Calculated properties

formula & symmetry & lab value & theory & E$_{form}$ [eV per atom] \\
\hline
CaPt$_{3}$O$_{6}$ & Cmmm, orthorhombic & - & r²SCAN & -1.24 \\
NaMnHTe & P-6m2, hexagonal & - & r²SCAN+rVV10 & -0.43 \\
BeO & P6$_{3}$mc, hexagonal & BeO (wurtzite, P63mc): formation enthalpy = -609.6 kJ/mol (298 K) & r²SCAN & -2.98 \\
Na$_{2}$Gd$_{3}$VW$_{4}$O$_{20}$ & I-4, tetragonal & - & r²SCAN & -2.81 \\
Be2Si9S20 & I-42m & - & HSE06 & -0.78 \\
TaVPt$_{4}$ & Pmmm, orthorhombic & - & r²SCAN & -0.70 \\
Tl$_{4}$WO$_{5}$ & I4, tetragonal & - & r²SCAN+rVV10 & -1.46 \\
Tc2Os3C & P63/mmc & - & r²SCAN & 0.16 \\
Sr$_{3}$LaCuMn$_{2}$O$_{9}$ & Cm, monoclinic & - & r²SCAN+U & -2.62 \\
Ge$_{9}$Si & I-4m2, tetragonal & - & r²SCAN & 0.00 \\
CdZnGeSiAs$_{4}$ & I-4, tetragonal & - & r²SCAN & -0.21 \\
Sn$_{4}$Sb$_{2}$Te & R-3m, rhombohedral & - & r²SCAN & -0.05 \\
NaPd$_{3}$B$_{2}$ & P6/mmm, hexagonal & - & r²SCAN & -0.18 \\
Na$_{2}$HfO$_{3}$ & C2/m, monoclinic & - & r²SCAN & -2.85 \\
K$_{3}$AgAl$_{4}$O$_{8}$ & P2$_{1}$, monoclinic & - & r²SCAN+rVV10 & -2.66 \\
NdSb$_{2}$ & Cmce, orthorhombic & - & r²SCAN+rVV10 & -0.97 \\
AgSi$_{2}$AsP$_{2}$ & Imm2, orthorhombic & - & r²SCAN & -0.10 \\
In$_{2}$Ti$_{2}$O$_{7}$ & Fd-3m, cubic & - & r²SCANh & -2.57 \\
Hf$_{3}$Al$_{3}$C$_{5}$ & P6$_{3}$/mmc, hexagonal & - & r²SCAN & -0.71 \\
Nd4NiSi3O13 & P63 & - & r²SCAN & -3.24 \\
GaSb & Pbcm, orthorhombic & GaSb (F-43m): formation enthalpy = -41.8 kJ/mol (298 K) & r²SCAN+rVV10 & 0.01 \\
TlIn$_{3}$S$_{3}$ & Pnnm, orthorhombic & - & r²SCAN+rVV10 & -0.63 \\
LaFe$_{3}$IrSb$_{12}$ & R-3, rhombohedral & - & r²SCAN & -0.24 \\
Sn$_{2}$Ge$_{3}$Te$_{5}$ & R3m, rhombohedral & - & r²SCAN+rVV10 & -0.13 \\